Calculated properties

the reaction Al(C2H5)(Cp)* → Al(Cp)* + C2H5* on Al/Co-terminated CoAl(110) was studied in r²SCAN+rVV10//rev-vdW-DF2 (remark: this method puts whole depositions too far uphill; the slab's lower magnetic state isn't used), where its ΔEr (each adsorbed species calculated separately) equals 0.42 eV.
Within r²SCAN+rVV10//rev-vdW-DF2, the elementary step NH₂N* + * → NHN* + H* on Ir(111) (remark: not checked against measurements) is found to have a ΔEr (each adsorbed species calculated separately) of -0.10 eV.
Within rev-vdW-DF2, conversion of surface-bound cyclo[C(CHCH₂)CHCHCHCHCH] to cyclo[C(CHCH)CHCHCHCHCH] by O adatoms, with OH* as co-product, on Ru(10-15) (remark: not checked against measurements) is found to have a ΔEr (each adsorbed species calculated separately) of 0.26 eV.
the surface reaction cyclo[C(CH₂CH₃)(SiI₂)CHCHCHCH]* → cyclo[C(CH₂CH₃)(SiI)CHCHCHCH]* + I* on a CsCl-type RuSi(110) surface terminated by both Ru and Si was studied in rev-vdW-DF2 (remark: not checked against measurements), where its ΔEr (each adsorbed species calculated separately) equals -0.33 eV.
The etch step *Cu + *Cl → CuCl(g) (the Cu is an adatom, and takes Cl from the terrace) on Cu(100) with 1.0×10¹⁴ cm⁻² Cl adsorbed on the terrace (1.01 nm² cell) was studied in RPBE//r²SCAN+rVV10 (remark: not checked against measurements), where its reaction energy to the separated products equals 1.91 eV, its reaction energy with the adsorbed products as the final state equals -0.01 eV and its E_des(product) equals 1.92 eV.
the elementary step cyclo[C(CH₂CH₃)(SiI₂)CHCHCHCH]_ads → cyclo[C(CH₂CH₃)(SiI)CHCHCHCH]_ads + I_ads at the Si-terminated CoSi₂(111) surface was studied in rev-vdW-DF2 (remark: not checked against measurements), where its ΔEr (each adsorbed species calculated separately) equals -0.51 eV.
The reaction Et2S → C4H9S* + H* (by C-H scission, on the surface's metal atoms; Et2S = diethyl sulfide) on pristine TiN(100) (1.16 nm² cell) was studied in RPBE//r²SCAN+rVV10 (remark: not checked against measurements), where its energy change of reaction from isolated reactants to adsorbed products equals 0.96 eV.
Within optB88-vdW//r²SCAN+rVV10, the reaction Mo(MeCp)(CO)2(NO) → O* + C8H7MoNO2* (Mo(MeCp)(CO)2(NO) = dicarbonyl(methylcyclopentadienyl)(nitrosyl)molybdenum) at a full inhibitor layer of acetic acid (bound by AcOH → C2H3O* + O* + ½ H2; 3.9 per nm²), less one molecule per cell, on clean (110) surface of molybdenum (1.54 nm² cell) (remark: not checked against measurements) is found to have an energy change of reaction from isolated reactants to adsorbed products of -5.59 eV.
Within rev-vdW-DF2//r²SCAN+rVV10, the reaction C-H* + RuO4 → C-(RuO4·H)* at a full inhibitor layer of (dimethylamino)dimethyl(octyl)silane (bound by SiMe2(nOct)(NMe2) + H* → SiC10H23* + C2H7N; 0.7 per nm²) on amorphous SiO₂ with a methylated surface, used as a model of SiOCH, having 2.8 Si-CH₃ and 1.4 OH per square nanometer (1.45 nm² cell) (remark: not checked against measurements; one patch of a glass that a learned potential made; the slab may have a lower form) is found to have an energy change of reaction from isolated reactants to adsorbed products of -0.64 eV.
CH₂CH* -> C₂H₂* + H* on IrSi(011) with Si termination, in the b < a < c setting was studied in r²SCAN+rVV10//rev-vdW-DF2 (remark: not checked against measurements), where its ΔEr (each adsorbed species calculated separately) equals 0.09 eV.
the elementary step CH₃CH₂CH₂C* → CH₃CH₂CHC* + H* at the Co/Si-terminated (100) surface of CoSi was studied in r²SCAN+rVV10//rev-vdW-DF2 (remark: not checked against measurements; the slab's lower magnetic state isn't used), where its ΔEr (each adsorbed species calculated separately) equals 0.50 eV.
The reaction Si-CH3 + HBr → Si-Br + CH4 of one molecule with one Si-CH3 bond in hydrogenated amorphous silicon carbonitride (SiCN:H) with 39% H (modelled as Si36N22C28H54) (at one 1.87 Å bond picked as typical, with the attacked Si bonded to 1 H and 3 C, and the leaving C to 3 H and 1 Si at angles of 105°, 113° and 114° to the bond) was studied in rev-vdW-DF2 on r²SCAN+rVV10 geometries (remark: the same calculation in r2SCAN+rVV10 missed its lab check on reaction energies; the glass is a bond-switching model), where its reaction energy ΔE (from the isolated molecule and bare glass, byproduct released as gas, negative if favorable) equals -1.18 eV.
Within rev-vdW-DF2, the decomposition of adsorbed SiBrI₂ to adsorbed SiI₂ and adsorbed Br on silicon-terminated TiSi(210) (indexed with b < c < a) (remark: not checked against measurements; a bond is so stretched that an adsorbate may be little more than its pieces) is found to have a ΔEr (each adsorbed species calculated separately) of -0.27 eV.
The reaction C2H5* + H* → C2H6(g) (recombinative desorption) at two bonded surface atoms (Al-C2H5 and N-H) on otherwise uncovered (10-10) surface of AlN (1.23 nm² cell) was studied in r²SCAN+rVV10 (remark: not checked against measurements), where its reaction energy to the separated products equals 1.61 eV, its ΔE(ads. products), pre-desorption reaction energy equals 1.11 eV and its energy required to desorb the gaseous product equals 0.50 eV.
Within r²SCAN+rVV10//rev-vdW-DF2, the elementary step Al(CH₃)₂Cl* + CuCl* → Al(CH₃)₂Cl₂* + Cu* on Al-terminated θ-CuAl₂(001) (remark: this method puts whole depositions too far uphill; the surface itself rearranges) is found to have a ΔEr (each adsorbed species calculated separately) of -0.11 eV.
the H-transfer step CH₃OH(ad) + hfac(ad) → CH₃O(ad) + hfacH(ad) on the (111) facet of Rh (Hhfac: hexafluoroacetylacetone (enol), hfac: hexafluoroacetylacetonate) was studied in RPBE//rev-vdW-DF2 (remark: not checked against measurements), where its ΔEr (each adsorbed species calculated separately) equals 0.05 eV.
the reaction CH2CO* → CH2* + CO* on Pt(111) was studied in r²SCAN+rVV10//rev-vdW-DF2 (remark: not checked against measurements), where its ΔEr (each adsorbed species calculated separately) equals -0.57 eV.
the reaction (Cp)* → CHCHCHCHCH* on Si-terminated C49-TiSi2(021) (axes a < c < b) was studied in rev-vdW-DF2 (remark: not checked against measurements), where its ΔEr (each adsorbed species calculated separately) equals -0.21 eV.
Within rev-vdW-DF2//r²SCAN+rVV10, the reaction [C4H11O3Si]* + Mo(CO)6 → [C4H11O3Si]Mo(CO)5* + CO at a full inhibitor layer of butyltrihydroxysilane (bound by Si(nBu)(OH)3 → SiC4H11O3* + ½ H2; 5.4 per nm²), less one molecule per cell, on clean (110) surface of tungsten (1.48 nm² cell) (remark: not checked against measurements; the reference layer relaxed to a lower form; the separated products may be too high) is found to have an overall energy change of reaction from isolated reactants to isolated products of 1.64 eV.
Within optB88-vdW//r²SCAN+rVV10, the reaction O-H* + Ru(EtCp)2 → O-Ru(EtCp)* + EtCpH (Ru(EtCp)2 = bis(ethylcyclopentadienyl)ruthenium) at a full inhibitor layer of bis(dimethylamino)dimethylsilane (bound by SiMe2(NMe2)2 + H* → SiC4H12N* + C2H7N; 2.0 per nm²), less one molecule per cell, on OH- and NH-terminated β-Si₃N₄(0001) (6.0 OH/nm², 6.0 NH/nm²) (1.50 nm² cell) (remark: not checked against measurements; the slab has a lower form) is found to have an energy change of reaction from isolated reactants to adsorbed products of -0.16 eV and an overall energy change of reaction from isolated reactants to isolated products of 1.44 eV.
The reaction O-H* + Ru(EtCp)2 → O-Ru(EtCp)* + EtCpH (Ru(EtCp)2 = bis(ethylcyclopentadienyl)ruthenium) at a full inhibitor layer of bis(dimethylamino)dimethylsilane (bound by SiMe2(NMe2)2 + H* → SiC4H12N* + C2H7N; 1.7 per nm²) on amorphous HfO₂ with 6.7 OH per 100 Å² of surface (1.19 nm² cell) was studied in r²SCAN+rVV10 (remark: not checked against measurements; a surface atom is drawn up, over an unknown barrier; one patch of a glass that a learned potential made), where its energy change of reaction from isolated reactants to adsorbed products equals 2.45 eV.
Within HSE06-D3(BJ)//r²SCAN+rVV10 with a ωB97M-V cluster correction, the reaction NH2* → NH* + H* (decomposition of an adsorbed fragment; the group's H moves to a surface Si atom that is two bonds from its site) at two neighbouring atoms of a step's edge (Si-NH2 and bare Si) on H-covered 4H-SiC(000-1) with bilayer steps, apart from the reacting sites (2.62 nm² cell) (remark: not checked against measurements) is found to have an energy of the products relative to the reactants of 0.86 eV.
Within RPBE//rev-vdW-DF2, the reaction Al(CH3CH(CH2)CH3)2(CH2CHCH2)* → Al(CH3CH(CH2)CH3)(CH2CHCH2)* + CH3CH(CH2)CH3* on Al/Rh-terminated RhAl(110) (remark: this method puts whole depositions too far uphill; a bond is so stretched that an adsorbate may be little more than its pieces) is found to have a ΔEr (each adsorbed species calculated separately) of -0.06 eV.
Within r²SCAN+rVV10//rev-vdW-DF2, the reaction Al(CH3CH(CH3)O)(C2H5)* → Al(CH3CH(CH3)O)* + C2H5* on Al-terminated γ-TiAl(110) (remark: this method puts whole depositions too far uphill; the slab's lower magnetic state isn't used) is found to have a ΔEr (each adsorbed species calculated separately) of 0.93 eV.
the reaction SiCH3* → CH3* + Si* on Si-terminated hexagonal MoSi2(10-11) was studied in optB88-vdW//rev-vdW-DF2 (remark: not checked against measurements), where its ΔEr (each adsorbed species calculated separately) equals 0.12 eV.
The reaction MoCl5 → MoCl4* + Cl* at a full inhibitor layer of aniline (bound by aniline → C6H6N* + ½ H2; 3.4 per nm²), less one molecule per cell, on bare WC(0001), ending in W (0.88 nm² cell) was studied in rev-vdW-DF2//r²SCAN+rVV10 (remark: not checked against measurements), where its energy change of reaction from isolated reactants to adsorbed products equals -3.14 eV.
Within HSE06-D3(BJ)//r²SCAN+rVV10, the reaction Br* + H* → HBr(g) (recombinative desorption) at two top atoms that surface each other across a trough (Si-Br and Si-H) on H/Si(110) surface, H-covered everywhere but the reaction site (1.25 nm² cell) (remark: not checked against measurements) is found to have a reaction energy to the separated products of 3.24 eV, a ΔE(ads. products), pre-desorption reaction energy of 2.89 eV and an energy required to desorb the gaseous product of 0.35 eV.
Within optB88-vdW//rev-vdW-DF2, Ta–F bond cleavage in adsorbed TaF, leaving Ta* and F*, on TaSi₂(10-12) with Si termination (remark: this method puts whole depositions too far uphill) is found to have a ΔEr (each adsorbed species calculated separately) of 1.31 eV.
Within HSE06-D3(BJ)//r²SCAN+rVV10, the reaction PH* → P* + H* (decomposition of an adsorbed fragment; the group's H moves to a surface Si atom that is two bonds from its site) bridging the two atoms of one dimer (Si and Si) on otherwise adsorbate-free Si₀.₅Ge₀.₅(001) 2×1 surface, epitaxially strained to Si (−2.0%) (2.36 nm² cell) (remark: not checked against measurements; one random arrangement of the alloy; the path was followed in a higher electronic state) is found to have an energy of the products relative to the reactants of 0.09 eV.
Within RPBE//r²SCAN+rVV10, the reaction Hf(NMe2)4 → Hf(NMe2)3* + NMe2* (dissociative adsorption) on bare bixbyite In2O3(111) (1.78 nm² cell) (remark: not checked against measurements; charge probably enters the slab's conduction band, so it's sensitive to the k-mesh and method) is found to have a reaction energy relative to the separated reactants of -0.14 eV and an energy change from the separated reactants to the product, at the best site located of -0.58 eV.
The reaction BuPO3H2 → PC4H11O3(H)* (in which the surface's O-H bond parts, with what it took from the surface in brackets; BuPO3H2 = butylphosphonic acid) on amorphous WO3 with 4.1 OH per nm² (a model of tungsten's native oxide) (1.46 nm² cell) was studied in rev-vdW-DF2//r²SCAN+rVV10 (remark: not checked against measurements; one patch of a glass that a learned potential made), where its energy change of reaction from isolated reactants to adsorbed products equals -1.57 eV.
Within r²SCAN+rVV10, the reaction Si-H + CH3OH → Si-OCH3 + H2 of one molecule with one Si-H bond in hydrogenated amorphous silicon nitride (SiN:H) with 20% H (modelled as Si44N62H26) (lowest found in a search over such bonds) (remark: this method missed its lab check on reaction energies; the glass is a bond-switching model) is found to have a reaction energy ΔE (from the isolated molecule and bare glass, byproduct released as gas, negative if favorable) of -1.57 eV.